Simulation summary

Within r2SCAN+rVV10, Cs3FeS3 (space group Cmce) is found to have a calculated band-gap energy of 1.64 eV.
Within GW (G₀W₀@r2SCAN), HgZn2Te3 (space group Cc) is found to have a calculated band-gap energy of 1.56 eV.
Within DFT-HSE06, Na2GeSiS4 (space group Pmn21, no. 31) is found to have a calculated band-gap energy of 3.01 eV.
Cs2Pa3OsO12 (space group R-3m) was studied in DFT-HSE06, where its calculated band-gap energy equals 1.09 eV.
In experiments on Na2In2SiS6 (Cc), the band gap is 3.27 eV (monoclinic). Within DFT-HSE06, Na2In2SiS6 (space group Cc, no. 9) is found to have a calculated band-gap energy of 3.46 eV.
Within DFT-r2SCAN, Cr4GeS8 (space group F-43m, no. 216) is found to have a calculated band-gap energy of 0.37 eV.
Hf5Ru6In (space group Immm, no. 71) was studied in DFT-r2SCAN, where its calculated band-gap energy equals 0.00 eV.
V2NiPd (space group P4/mmm, no. 123) was studied in DFT-r2SCAN, where its calculated band-gap energy equals 0.00 eV.
HgC2NH8Br3 (space group P21/m, no. 11) was studied in DFT-HSE06, where its calculated band-gap energy equals 3.83 eV.
Ca6Sn2NCl (space group Fm-3m, no. 225) was studied in DFT-HSE06, where its calculated band-gap energy equals 0.50 eV.
V12FeSi3 (space group Pmmm) was studied in DFT-r2SCAN, where its calculated band-gap energy equals 0.00 eV.
Ba2CuMn2F14 (space group C2/c, no. 15) was studied in DFT-HSE06, where its calculated band-gap energy equals 3.83 eV.
Within DFT-r2SCAN, LaRh2SnSb (space group P4/nmm, no. 129) is found to have a calculated band-gap energy of 0.00 eV.
FrTl(SeO4)2 (space group R-3, no. 148) was studied in DFT-HSE06, where its calculated band-gap energy equals 3.84 eV.
Cs2P2Se6 (space group Immm) was studied in r2SCAN+rVV10, where its calculated band-gap energy equals 1.18 eV.
V6MnFe (space group I4/mmm) was studied in DFT-r2SCAN, where its calculated band-gap energy equals 0.00 eV.